[r2SCAN+rVV10] clean (100) surface of TiN, reaction Mo(cht)(CO)3 → Mo(cht)(CO)2* + CO* (and then CO leaves to the gas; Mo(cht)(CO)3 = tricarbonyl(cycloheptatriene)molybdenum) at a full inhibitor layer of bis(dimethylamino)dimethylsilane (bound by SiMe2(NMe2)2 → SiC4H12N* + C2H6N*; 1.1 per nm²), less one molecule per cell,, supercell area of 1.78 nm² (remark: a spectator ligand has slipped on or left its metal): reacting Mo···C separation at the transition state = 2.26 Å, reacting Mo···N separation at the transition state = 2.12 Å, reacting C···Ti separation at the transition state = 2.27 Å